Simulation summary

rev-vdW-DF2 run on HCl adsorbed on Al/Cu-terminated θ-CuAl2(101) (remark: this method missed its lab check on binding energies) finished: ΔG_ads (harmonic approximation, 200 °C, 10 Pa) = 0.69 eV, ΔG_ads (harmonic approximation, 300 °C, 10 Pa) = 0.89 eV, ΔG_ads (harmonic approximation, 400 °C, 10 Pa) = 1.08 eV
r²SCAN+rVV10//rev-vdW-DF2 run on N(CH3)3 adsorbed on Al-terminated Ni2Al3(10-11) (remark: the same calculation in rev-vdW-DF2 missed its lab check on binding energies) finished: ΔG_ads (harmonic approximation, 200 °C, 10 Pa) = 0.10 eV, ΔG_ads (harmonic approximation, 300 °C, 10 Pa) = 0.35 eV, ΔG_ads (harmonic approximation, 400 °C, 10 Pa) = 0.60 eV
optB88-vdW//rev-vdW-DF2 run on HCHO on the Al/Cu-terminated η2-CuAl(001) surface, with a the longest and b the shortest cell axis (remark: the same calculation in rev-vdW-DF2 missed its lab check on binding energies) finished: ΔG_ads (harmonic approximation, 200 °C, 10 Pa) = -1.04 eV, ΔG_ads (harmonic approximation, 300 °C, 10 Pa) = -0.78 eV, ΔG_ads (harmonic approximation, 400 °C, 10 Pa) = -0.53 eV
RPBE//rev-vdW-DF2 run on Ru(CO)4 adsorbed on Al/Ru-terminated RuAl(110) (remark: the same calculation in rev-vdW-DF2 missed its lab check on binding energies; a bond is so stretched that an adsorbate may be little more than its pieces; a ligand is bound by another atom than usual) finished: ΔG_ads (harmonic approximation, 200 °C, 10 Pa) = -1.52 eV, ΔG_ads (harmonic approximation, 300 °C, 10 Pa) = -1.18 eV, ΔG_ads (harmonic approximation, 400 °C, 10 Pa) = -0.84 eV
optB88-vdW//rev-vdW-DF2 run on Al(N(CH3)2)(C2H5)2 adsorbed on Al-terminated D023-ZrAl3(110) (remark: the same calculation in rev-vdW-DF2 missed its lab check on binding energies; some starts fell apart, so it may be short-lived) finished: ΔG_ads (harmonic approximation, 200 °C, 10 Pa) = -0.57 eV, ΔG_ads (harmonic approximation, 300 °C, 10 Pa) = -0.26 eV, ΔG_ads (harmonic approximation, 400 °C, 10 Pa) = 0.05 eV
optB88-vdW//rev-vdW-DF2 run on SiI3OCH3 on Si-terminated HfSi(210) (b < c < a setting) (remark: the same calculation in rev-vdW-DF2 missed its lab check on binding energies; an adsorbate has partly split; some starts fell apart, so it may be short-lived) finished: ΔG_ads (harmonic approximation, 200 °C, 10 Pa) = -1.51 eV, ΔG_ads (harmonic approximation, 300 °C, 10 Pa) = -1.25 eV, ΔG_ads (harmonic approximation, 400 °C, 10 Pa) = -0.99 eV
r²SCAN+rVV10//rev-vdW-DF2 run on ring-closed CH(CH2CH3)CH2CH2CH2CH2 adsorbed on the aluminum-terminated (100) face of NiAl (remark: the same calculation in rev-vdW-DF2 missed its lab check on binding energies) finished: ΔG_ads (harmonic approximation, 200 °C, 10 Pa) = 0.67 eV, ΔG_ads (harmonic approximation, 300 °C, 10 Pa) = 0.92 eV, ΔG_ads (harmonic approximation, 400 °C, 10 Pa) = 1.17 eV
r²SCAN+rVV10//rev-vdW-DF2 run on CH3Cl/HfN(100) with mixed Hf/N termination (remark: the same calculation in rev-vdW-DF2 missed its lab check on binding energies) finished: ΔG_ads (harmonic approximation, 200 °C, 10 Pa) = 0.38 eV, ΔG_ads (harmonic approximation, 300 °C, 10 Pa) = 0.59 eV, ΔG_ads (harmonic approximation, 400 °C, 10 Pa) = 0.80 eV
r²SCAN+rVV10//rev-vdW-DF2 run on Ti(C6H6)2(ads) on the mixed Si–Ti termination of C54-TiSi2(131) (unit cell edges a < b < c) (remark: the same calculation in rev-vdW-DF2 missed its lab check on binding energies) finished: ΔG_ads (harmonic approximation, 200 °C, 10 Pa) = -0.20 eV, ΔG_ads (harmonic approximation, 300 °C, 10 Pa) = 0.06 eV, ΔG_ads (harmonic approximation, 400 °C, 10 Pa) = 0.31 eV
RPBE//rev-vdW-DF2 run on Ir(100) with adsorbed NHNH (remark: the same calculation in rev-vdW-DF2 missed its lab check on binding energies) finished: ΔG_ads (harmonic approximation, 200 °C, 10 Pa) = -0.87 eV, ΔG_ads (harmonic approximation, 300 °C, 10 Pa) = -0.59 eV, ΔG_ads (harmonic approximation, 400 °C, 10 Pa) = -0.32 eV
RPBE//rev-vdW-DF2 run on Ni(dmap)2 adsorbed on Ni/Si-terminated NiSi(111), dmap: 1-dimethylamino-2-propoxide (remark: the same calculation in rev-vdW-DF2 missed its lab check on binding energies; some starts fell apart, so it may be short-lived) finished: ΔG_ads (harmonic approximation, 200 °C, 10 Pa) = -1.37 eV, ΔG_ads (harmonic approximation, 300 °C, 10 Pa) = -1.10 eV, ΔG_ads (harmonic approximation, 400 °C, 10 Pa) = -0.83 eV
r²SCAN+rVV10//rev-vdW-DF2 run on Ti(N(CH3)2)2Cl2 on the Si/Ti-terminated Ti5Si3(0001) surface (remark: the same calculation in rev-vdW-DF2 missed its lab check on binding energies; run without spin, with rev-vdW-DF2's change with spin added) finished: ΔG_ads (harmonic approximation, 200 °C, 10 Pa) = -1.97 eV, ΔG_ads (harmonic approximation, 300 °C, 10 Pa) = -1.63 eV, ΔG_ads (harmonic approximation, 400 °C, 10 Pa) = -1.29 eV